First-principles data

slab of Si(110) whose top-layer atoms are each capped with one H, etch step (*Si)(*SiH)2Si• + CH3Cl(g) → (*Si)(*SiH)2SiCl + CH3(g) (the dangling bond taking Cl from CH3Cl), simulation cell of 1.25 nm²
functional: r2SCAN+rVV10
ΔE_ZPE, adsorbed reactant to TS: -0.06 eV
vibrational zero-point correction to the saddle-point energy relative to the infinitely separated reactants: -0.05 eV
ΔZPE for reactant adsorption: 0.01 eV
vibrational zero-point energy of the separated products relative to that of the separated reactants: -0.17 eV

(101̄0) α-quartz SiO₂ bearing 7.6 vicinal OH groups per nm², etch step (*O)SiF3 + HF(g) + HF(g) → *OH + HF(g) + SiF4(g) (HF breaking the last Si-O back bond, with a second HF as the proton's relay; once the site has reacted with 2 HF), simulation cell of 1.31 nm²
functional: r2SCAN+rVV10
remark: the saddle covers only a later part of the step
ΔE_ZPE, adsorbed reactant to TS: 0.00 eV
vibrational zero-point correction to the saddle-point energy relative to the infinitely separated reactants: 0.16 eV

otherwise Cl-covered Ge(001)-2×1, reaction Si3H8(g) → SiH(SiH3)2* + H* (dissociative adsorption) at the two atoms of one dimer (bare Ge and bare Ge), 2.56 nm² cell
functional: r2SCAN+rVV10
change in activation energy on including ZPE, with the adsorbed state as the initial state: -0.05 eV
ZPE contribution to the saddle-point energy relative to the separated reactants: -0.02 eV
zero-point correction to E_ads before reaction: 0.03 eV
ΔZPE of reaction (separated reactants → product): 0.06 eV

adsorbate-free GaAs(110), reaction PH2C(CH3)3(g) → PHC(CH3)3* + H* (dissociative adsorption; PHC(CH3)3 goes to the Ga atom and H to the As atom) at two bonded surface atoms (bare Ga and bare As), A = 1.35 nm² per surface cell
functional: r2SCAN+rVV10
change in activation energy on including ZPE, with the adsorbed state as the initial state: -0.12 eV
ZPE contribution to the saddle-point energy relative to the separated reactants: -0.09 eV
zero-point correction to E_ads before reaction: 0.03 eV
ΔZPE of reaction (separated reactants → product): -0.02 eV

3C-SiC(001) (2×1), H-covered apart from the site, reaction BH2* → BH* + H* (decomposition of an adsorbed fragment; the group's H moves to a surface Si atom that is bonded to its site) at the two atoms of one dimer (Si-BH2 and bare Si), A = 1.52 nm² per surface cell
functional: r2SCAN+rVV10
remark: other bonds change too; the surface rearranged as it relaxed
zero-point energy correction to the activation energy: -0.05 eV
ZPE correction to the reaction energy: -0.02 eV

otherwise clean InAs(110) surface, reaction AsH3(g) + CH3* → AsH2* + CH4(g) (exchange with a surface group; the molecule's H atom bonds to the surface group's C atom, and the rest of the molecule stays on the surface) at a surface In atom, H on an adjacent As, 1.57 nm² surface cell
functional: r2SCAN+rVV10
change in activation energy on including ZPE, with the adsorbed state as the initial state: -0.07 eV
ZPE contribution to the saddle-point energy relative to the separated reactants: -0.02 eV
zero-point correction to E_ads before reaction: 0.05 eV
zero-point vibrational contribution to the energy of reaction, from isolated reactants to isolated products: 0.07 eV

α-Al₂O₃(0001), chlorinated, 5.1 terminal Cl plus 5.1 bridging OH per nm², reaction O-H* + Ta(NMe2)5 → O-Ta(NMe2)4* + HNMe2 (first ligand exchange), A = 1.37 nm² per surface cell
functional: r2SCAN+rVV10
ZPE correction to the activation barrier, measured from an intermediate: -0.06 eV
ZPE contribution to the saddle-point energy relative to the separated reactants: -0.01 eV
zero-point correction to E_ads before reaction: 0.00 eV

β-Si3N4(0001) with 6.0 NH2 and 6.0 NH per nm², reaction N-H* + Cu(acac)2 → N-Cu(acac)* + Hacac (first ligand exchange), 1.50 nm² cell
functional: r2SCAN+rVV10
remark: the saddle covers only a later part of the step
change in activation energy on including ZPE, with the adsorbed state as the initial state: -0.03 eV
ZPE contribution to the saddle-point energy relative to the separated reactants: -0.03 eV

fluorinated bixbyite In₂O₃(111) at 10.1 F/nm², etch step *InF4 + HCl(g) → *InF4-Cl + H (on 1 F) (HCl splitting its H-Cl bond), simulation cell of 1.78 nm²
functional: r2SCAN+rVV10
remark: the surface has many forms, and lower ones may exist
ΔE_ZPE, adsorbed reactant to TS: -0.01 eV
vibrational zero-point correction to the saddle-point energy relative to the infinitely separated reactants: 0.03 eV
ΔZPE for reactant adsorption: 0.04 eV